[r2SCAN+D3(BJ)-ATM] Ti2NbC2Si in P-6m2, hexagonal: volume = 12 Å³/atom
[GFN1-xTB (tight binding)] Ir7Rh in Fm-3m (remark: without LO-TO splitting): top optical phonon = 164 cm-1
[HSE06 hybrid DFT] KNa2AsO4 in I-42m: volume = 15 Å³/atom
[MACE-MPA-0 (machine-learned potential)] Ga4AlP4Sb in Imm2, orthorhombic (remark: without LO-TO splitting): top optical phonon = 411 cm-1
[r2SCAN meta-GGA] AcScTeO6 in P312, trigonal: hole mass (harmonic mean over directions) = 1.651 m_e
[EAM (force field)] TiNiCu in Cmcm, orthorhombic (remark: doubtful: it relaxed to a cell whose proportions differ from the given one's by over 8%): volume = 13 Å³/atom
[PET-OMat-S (machine-learned potential)] Ca2ZnNi2 in Immm, orthorhombic, constrained to the Ca2MgNi2 lattice (remark: without LO-TO splitting): top optical phonon = 192 cm-1
[PET-MAD-S 1.6 (machine-learned potential)] MgZnS2 in R3m: energy of formation = -1.3 eV/atom